At the PET-OMat-S (machine-learned potential) level, tetragonal Sc2Te [I4/mmm] shows a G_VRH of 31.50 GPa, a modulus of elasticity (Hill average) of 81.82 GPa, a c11 of 96.13 GPa, a c12 of 54.36 GPa, a c13 of 48.32 GPa and a c33 of 117.5 GPa.
At the DFT (PBEsol) level, triclinic HgMg5S2Se2Te2 [P1] shows a G_VRH of 14.50 GPa, a modulus of elasticity (Hill average) of 39.36 GPa, a ν_VRH of 0.357, a longitudinal wave speed c_L in a polycrystal of 4.022 km s⁻¹ and a transverse acoustic velocity v_T in polycrystalline form of 1.894 km s⁻¹.
At the r2SCAN meta-GGA level, hexagonal ZnLuIn [P-62m] shows a G_VRH of 52.58 GPa, a modulus of elasticity (Hill average) of 128.9 GPa, a c11 of 149.4 GPa, a c12 of 39.48 GPa, a c13 of 52.62 GPa and a c33 of 118.3 GPa.
At the MACE-MPA-0 (machine-learned potential) level, monoclinic La2Ge2S3OCl2 [Pm] shows a G_VRH of 11.09 GPa, a modulus of elasticity (Hill average) of 28.42 GPa, a ν_VRH of 0.281, a longitudinal wave speed c_L in a polycrystal of 3.326 km s⁻¹, a transverse acoustic velocity v_T in polycrystalline form of 1.834 km s⁻¹ and a Debye temperature from elastic constants of 194.7 K.
According to PET-OMat-S (machine-learned potential), W5Ru [Cmmm] has a G_VRH of 120.5 GPa, a modulus of elasticity (Hill average) of 316.4 GPa, a ν_VRH of 0.312, a longitudinal wave speed c_L in a polycrystal of 4.984 km s⁻¹, a transverse acoustic velocity v_T in polycrystalline form of 2.604 km s⁻¹ and a Debye temperature from elastic constants of 345.0 K.
At the Stillinger-Weber (force field) level, tetragonal ordered Cd0.4Hg0.4Zn0.2S [I-4m2] shows a G_VRH of 27.07 GPa, a modulus of elasticity (Hill average) of 71.78 GPa, a c11 of 118.7 GPa, a c12 of 38.95 GPa, a c13 of 50.87 GPa and a c33 of 99.73 GPa.
According to PET-MAD-S 1.6 (machine-learned potential), tetragonal AlTa4Ge [I422] has a G_VRH of 96.36 GPa, a modulus of elasticity (Hill average) of 243.9 GPa, a c11 of 269.9 GPa, a c12 of 124.1 GPa, a c13 of 117.6 GPa and a c33 of 302.1 GPa.
According to PET-OMAD-S (machine-learned potential), orthorhombic ordered Sc0.5In0.5N [Cmmm] has a G_VRH of 111.8 GPa, a modulus of elasticity (Hill average) of 278.1 GPa, a ν_VRH of 0.244, a longitudinal wave speed c_L in a polycrystal of 7.099 km s⁻¹, a transverse acoustic velocity v_T in polycrystalline form of 4.131 km s⁻¹ and a Debye temperature from elastic constants of 597.6 K.
At the BEEF-vdW level, trigonal ZnCd2S2Te [P3m1] shows a G_VRH of 15.72 GPa, a modulus of elasticity (Hill average) of 42.13 GPa, a c11 of 64.44 GPa, a c12 of 31.59 GPa, a c13 of 30.18 GPa and a c33 of 83.55 GPa.
According to GFN1-xTB (tight binding), In4GaP4As [Imm2] has a G_VRH of 24.71 GPa, a modulus of elasticity (Hill average) of 65.98 GPa, a ν_VRH of 0.335, an empirically estimated Vickers hardness of 3.731 GPa, a longitudinal wave speed c_L in a polycrystal of 4.609 km s⁻¹ and a transverse acoustic velocity v_T in polycrystalline form of 2.294 km s⁻¹.
At the PET-OMAD-S (machine-learned potential) level, orthorhombic Al2CuAg [Pmmm] shows a G_VRH of 40.56 GPa, a modulus of elasticity (Hill average) of 108.2 GPa, a ν_VRH of 0.333, a longitudinal wave speed c_L in a polycrystal of 5.024 km s⁻¹, a transverse acoustic velocity v_T in polycrystalline form of 2.512 km s⁻¹ and a Debye temperature from elastic constants of 343.6 K.
According to PET-OMat-S (machine-learned potential), rhombohedral ordered Hg0.6Zn0.4Se0.4Te0.6 [R3m] has a G_VRH of 15.83 GPa, a modulus of elasticity (Hill average) of 41.83 GPa, a c11 of 61.60 GPa, a c12 of 26.71 GPa, a c13 of 25.12 GPa and a c33 of 75.18 GPa.